| compound | symmetry | method | theoretical band gap [eV] |
|---|---|---|---|
| MgZn2S3 | P-4m2 | evGW0@PBEsol | 3.86 |